Simulation summary

Calculations on the etch step (*O)3Si(OCH3) + HCl(g) → (*O)2SiCl(OCH3) + *OH (HCl breaking the Si-O back bond) on α-cristobalite SiO2(101) surface with 4.9 OCH3 groups per nm² (computational cell spanning 1.63 nm² in the surface plane) with r2SCAN+rVV10 (remark: not checked against measurements) yield an energy change on adsorption of the intact reactant (negative if bound) of -0.39 eV, an energy of reaction (infinitely separated reactants to product) of 1.01 eV and a ΔEr for the best of the sites examined (separated reactants to product) of 0.23 eV. Calculations on the ZrN(100) surface carrying 4.8 adsorbed iodine atoms per nm², with no adsorbates beforehand (simulation cell with a 0.84 nm² cross-section parallel to the surface) with r2SCAN+rVV10 yield a number of back bonds broken in the simulation cell of 0. With HSE06+D3(BJ), we obtain for an S vacancy with added N near the interface of amorphous SiO2 on monolayer MoS2 (1.5 Å into the monolayer MoS2 from interface 1) (remark: one site in one model; this method missed its lab check) an isotropic 14N hyperfine parameter at the most spin-polarized atom in charge state 0 of 37.1 MHz. Calculations on a freestanding 1.22-nm-thick (101)-oriented thin film of zirconium trialuminide (Al3Zr) (space group I4/mmm, no. 139) (D023, 25 atomic planes, Al on top and bottom, termination cut 0.49 Å over the next Al layer) with r2SCAN yield a density of states at the Fermi level of 0.596 states/(eV atom). Calculations on an interstitial Y atom in porous organosilicate glass (SiCOH) with two methyls per three Si atoms (q = 0, average of the lowest-energy sites of the cells) with HSE06 on r2SCAN geometries (remark: not checked against measurements; the glass is a bond-switching model) yield a solution energy relative to a free Y atom of -3.20 eV. With HSE06, we obtain for F on O's site next to Li on Ga's site in beta-Ga2O3 (space group C2/m) (charge 0, spin 1/2, on the Ga site with 4 O at a mean 1.84 Å and the O site with 3 Ga at a mean 1.91 Å, about C1 symmetry, nucleus: Ga with 6 O at 1.92 to 2.08 Å, 2.02 Å from the atom with the most spin) a ⁶⁹Ga quadrupole coupling constant of -10.1 MHz, a quadrupolar asymmetry parameter ηQ of 0.87, a Voronoi spin population of the atom of -0.006 electrons, an integrated s spin density inside the atomic PAW sphere of -0.003 electrons and a spin-up minus spin-down p occupation in the atom's PAW sphere of -0.006 electrons. Calculations on Co(CO)3(NO) adsorbed on the (100) face of CoSi terminated by both cobalt and silicon and already bearing 13.7 silicon adatoms per square nanometer (1.17 nm² of surface per periodic cell) with rev-vdW-DF2 (remark: an adsorbed state may be short-lived) yield a d(N–O) in the adsorbate of 1.43 angstrom. Calculations on the carbon-vacancy pair (C_B–V_N) in hexagonal boron nitride (at the measured lattice, charge -1, spin 1/2, about C1 symmetry, nucleus: C with 2 B at 1.55 to 1.71 Å and 1 N at 1.60 Å, part of the defect and with the most spin) with r2SCAN on HSE06 geometries (remark: this charge is never the stable one; in a test radical the isotropic part was over 25% off the all-electron value) yield an isotropic ¹³C hyperfine coupling constant of 134 MHz and an axial component b of the carbon-13 hyperfine tensor (A∥ = a + 2b) of 60.7 MHz. Calculations on the recoil ejection of O from the surface of fluorinated monoclinic HfO2(-111), with 18.3 F per nm² (kick along the outward normal to the O atom, which has 3 O-Hf bonds to the surface and lies 1.84 Å below the highest atom, 1.31 nm² cell at 0 K) with RPBE on r2SCAN geometries (remark: not checked against measurements) yield an unrelaxed removal energy of neutral O (all atoms fixed) of 9.03 eV. Calculations on inward migration of O at the ScSi(010) surface with Sc termination (axes c < a < b, the most weakly bound atom of an adsorbed layer of 10.3 O atoms/nm² (6 per cell), with the others left on the surface, from its most stable site up to 2.15 Å deep to that 2.15 to 4.3 Å deep) with r2SCAN+rVV10 on rescaled rev-vdW-DF2 geometries (remark: not checked against measurements; a whole plane shifted sideways, so it may depend on the slab's size; metastable, as a structure with another adatom moved lies lower; the saddle leads to a state with a displaced host atom; not the effective barrier, as the route passes a lower minimum that would trap the atom) yield an ETS − EIS without zero-point energy of 1.12 eV. With PBE0-D3(BJ) on r2SCAN+rVV10 geometries, we obtain for the reaction Hf-O + HCl → Hf-Cl + H-O of one molecule with one Hf-O bond in glassy HfAl2O5 (single representative site, r(Hf–O) = 2.11 Å, 7 O on the attacked Hf, 2 Al + 1 Hf on the leaving O, angles to the bond 100°/101°) (remark: a learned potential made the glass) a calculated Γ-point band gap of the cell before the molecule is introduced of 6.57 eV. Calculations on perovskite BaTiO3 with 4 Bi for Ba and 4 Sc for Ti in 8 formula units (one quasi-random cell, stress-free, space group Cc) with PBEsol (remark: not checked against measurements) yield a lowest zone-center optical phonon frequency of the 40-atom cell without LO-TO splitting of 50 cm⁻¹ and a maximum zone-center optical frequency ω_max for the 40-atom cell excluding LO-TO splitting of 795 cm⁻¹. Calculations on an O atom (bonded to 2 Ga; 3.29 Å from the defect) at an O vacancy holding two H (charge 0; as two H on metals; the missing O was bonded to 2 In and 1 Ga; nearest metals Ga at 1.9 Å, Ga at 2.7 Å, In at 2.9 Å, Ga at 3.2 Å and In at 3.3 Å) in amorphous In-Ga oxide (In:Ga = 1:2) with HSE06 on r2SCAN geometries (remark: such values missed their lab check; a learned potential made the glass; the sign means little, as η is near 1) yield a ¹⁷O C_Q of 5.41 MHz. With HISS, we obtain for an O vacancy with 2 N in place of 2 O beside it near the interface of amorphous HfO2 on amorphous SiO2 (1.2 Å into the amorphous HfO2 from interface 1) (remark: one site in one model; a metastable level in HSE06; involves a charge at which two N have bonded as N2 or its anion; the defect moves or rebonds away from this site; includes a wider rearrangement of the stack; the same calculation in HSE06 missed its lab check) a defect level (+3/+2) above EV of a-HfO2 of 3.13 eV and a defect level (+2/+1) above EV of a-HfO2 of 3.34 eV. With r2SCAN+rVV10//rev-vdW-DF2, we obtain for the reaction H2* → 2 H* on Si-terminated NiSi2(111) precovered with 13.0 Si per nm² (1.15 nm² of surface per periodic cell) (remark: the same calculation in rev-vdW-DF2 missed its lab check on clean surfaces' barriers; the surface itself rearranges) an activation barrier relative to the adsorbed reactant of 0.60 eV, a transition-state energy relative to the separately adsorbed products of 1.27 eV and a TS energy vs. gas-phase reactant of 0.54 eV. With r2SCAN+rVV10, we obtain for the reaction Si-N + HBr → Si-Br + H-N of one molecule with one Si-N bond in amorphous Si4O5N2 (at one 1.73 Å bond picked as typical, with the attacked Si bonded to 2 O and 2 N, and the leaving N to 3 Si at angles of 123° and 125° to the bond, before the molecule comes) (remark: a learned potential made the glass) a Bader atomic charge Q of the attacked silicon centre of 3.19 e and a net atomic charge of the leaving N from Bader analysis of -2.32 e. Calculations on a substitutional antimony impurity at the arsenic site (Sb_As) in AlGa7As8 (space group F-43m, no. 216) (ordered alloy, 16e site, 4 Ga neighbours at a mean 2.46 Å) with r2SCAN yield a QTAIM charge of the Sb atom with the defect in the 0 charge state of -0.43 e. With r2SCAN on HSE06 geometries, we obtain for Y on Sn's site in rutile SnO2 (space group P42/mnm) (charge +1, spin 1, about C2v symmetry, nucleus: O with 2 Sn at 2.16 Å and 1 Y at 2.40 Å, with the most spin, mean of 2 alike) a quadrupolar coupling constant χ of oxygen-17 of -10.8 MHz and a Voronoi spin population of the atom of 0.741 electrons. With HSE06, we obtain for an H interstitial near where Al2SiO5 meets the (0001) face of GaN (in GaN, 3.9 Å from the Ga-face GaN(0001)/Al2SiO5 interface (no. 1), bonded to 1 N for q = +1 and 3 Ga for q = -1) (remark: one site in one model; the H stays a proton, with its electrons on the stack's own atoms) a spin-only total magnetic moment of the supercell, charge state 0 of 1 Bohr magnetons, a shortest bond distance from the H atom, to a neighbouring N, charge state 0 of 1.038 angstrom, an IAO charge of the H atom, charge state 0 of 0.21 e and a largest Hirshfeld-projected spin on any one atom, an Ga atom, charge state 0 of 0.30 Bohr magnetons. Calculations on a substitutional sulfur impurity at the oxygen site (S_O) in magnesia (MgO) (charge +3, spin 1/2, about C1 symmetry, nucleus: O with 6 Mg at 2.12 to 2.28 Å, 2.51 Å from the atom with the most spin) with r2SCAN on HSE06 geometries (remark: this charge is never the stable one) yield a quadrupolar coupling constant χ of oxygen-17 of -5.63 MHz and a Voronoi spin population of the atom of 0.305 electrons. Calculations on an In atom (bonded to 6 O; to 5 O without the defect; 2.91 Å from the defect) at interstitial H (charge -1; as a hydroxyl; nearest metals Ga at 2.6 Å, In at 2.7 Å, In at 2.9 Å, In at 2.9 Å and Ga at 2.9 Å) in amorphous indium-gallium oxide (1:1 In:Ga) with LAK on r2SCAN geometries (remark: such values missed their lab check, which had only other elements; a learned potential made the glass; metals trap two of the electrons, and in HSE06 such forms are almost never as stable as charge +1) yield a quadrupole coupling constant C_Q of ¹¹⁵In of 307 MHz. Calculations on Be on Al's site next to a vacancy of N in wurtzite AlN (space group P63mc) (charge +1, spin 1/2, about Cs symmetry, nucleus: Al with 4 N at 1.88 to 1.91 Å, 3.0 Å from the atom with the most spin, mean of 2 alike) with r2SCAN on HSE06 geometries (remark: the sign means little, as η is near 1) yield a ²⁷Al nuclear quadrupole coupling constant (NQCC) of -2.65 MHz. With r2SCAN, we obtain for the recoil ejection of GaCl from the surface of GaN(0001), with three Cl for every four top Ga atoms (kick along the outward normal to the group GaCl as a whole with ligands that it shared with its neighbours, which has 3 Ga-N, 1 Ga-Cl and 1 Cl-Ga bonds to the surface and whose Ga lies 2.12 Å below the highest atom, 1.05 nm² cell at 0 K) a mean length of its Ga-N bonds to the surface before the kick of 1.96 angstrom, a d(Ga–Cl) for the bond to the surface before the kick of 2.67 angstrom, a d(Cl–Ga) for the bond to the surface before the kick of 2.31 angstrom, a length of the group's internal Ga-Cl bond before the kick of 2.60 angstrom, a pre-recoil total Bader charge of the fragment of 1.04 e and a Bader charge on the kicked Ga atom before the kick of 1.63 e. Calculations on the Ga primary knock-on atom (PKA) in gallium(III) antimonide (GaSb) (space group F-43m, no. 216) (primary knock-on atom with 4 bonds to Sb, initial kinetic energy 7.57 eV, directed along [0.27 -0.77 1], 48° from head-on with a bonded neighbor, aimed 1.1 Å wide of the Ga atom 4.2 Å ahead, one 144-atom simulation at 0 K) with r2SCAN molecular dynamics yield a kinetic energy of the primary knock-on atom at 59.82 fs of 3.35 eV, a kinetic energy of the primary knock-on atom at 88.35 fs of 2.04 eV, a kinetic energy of the primary knock-on atom at 135.44 fs of 0.58 eV, a kinetic energy of the primary knock-on atom at 195.44 fs of 0.21 eV, a kinetic energy of the primary knock-on atom at 292.94 fs of 0.29 eV and a kinetic energy of the primary knock-on atom at 435.44 fs of 0.02 eV.